First-principles data

compound; space group; functional; remark; net spin moment [μB per atom]
Cu3TaTe2S2; Cmm2; r²SCAN; -; 0.00
NaScAl6; Fm-3m; GGA-PBEsol; -; 0.00
cubic Pd₃LuB; Pm3̄m; r²SCAN; -; 0.00
tetragonal CuSrSF; P4/nmm; r²SCAN; -; 0.00
tetragonal Zn₂HgOs; I4/mmm; GGA-PBEsol; -; 0.00
rhombohedral AuTlI₂; R3̄m; r²SCAN+rVV10; -; 0.00
Na8Ni3Ga4; P-3m1; r²SCAN+rVV10; -; 0.00
monoclinic CsP₂; P2₁/m; r²SCAN; -; 0.00
triclinic CaBe₂B₂O₆; P1̄; r²SCAN; -; 0.00
tetragonal Ac₂La₄O₆Te₃; I4/mmm; r²SCAN; -; 0.00
hexagonal Bi₂ReZr₆; P6̄2m; r²SCAN; the magnetic order is undecided; 0.06
orthorhombic W₂B₃; Cmcm; r²SCAN; -; 0.00
orthorhombic ZrBaO₃; Imma; r²SCAN+rVV10; -; 0.00
monoclinic CrBr₂; C2/m; r²SCAN+rVV10; -; 0.00
Tl3TaS4; I-43m; r²SCAN+rVV10; -; 0.00
antiperovskite Rb3AuO; Pm-3m; r²SCAN+rVV10; -; 0.00
cubic OsBa₂H₆; Fm3̄m; r²SCAN+rVV10; -; 0.00
tetragonal Tl₃MgCa₂; P4/mmm; GGA-PBE; -; 0.00
cubic PtLi₂Sb; F4̄3m; r²SCAN; -; 0.00
tetragonal SnHg₂Se₄; I4̄2m; HSE; -; 0.00
orthorhombic BeMoHfSi; Amm2; DFT-LDA; -; 0.00
orthorhombic PbAl₃Hf₄; Pmm2; GGA-PBEsol; -; 0.00
hexagonal Mg₅B; P6/mmm; GGA-PBE; -; 0.00
tetragonal BaSb₂Po₅; P4/mmm; r²SCAN; -; 0.00
tetragonal AuCs₄Cl₃; P4/mmm; r²SCAN+rVV10; -; 0.00
orthorhombic VMgAgO₄; Cmcm; r²SCAN+rVV10; -; 0.00
orthorhombic HgRbF₃; Cmce; r²SCAN; -; 0.00
orthorhombic CaLiAs; Pnma; optB86b-vdW; -; 0.00
NaPbSbS3; Cm; r²SCAN+rVV10; -; 0.00
LuPO4; P6222; r²SCAN; -; 0.00
tetragonal AlZn₂Ti₂Li; P4/mmm; GGA-PBEsol; -; 0.00
rhombohedral AuRbF₆; R3̄; r²SCAN; -; 0.00